[r2SCAN+SOC] ThVB4 [Cmmm]: V orbital moment for magnetization along the a axis = -0.036 Bohr magnetons, V orbital moment for magnetization along the b axis = -0.026 Bohr magnetons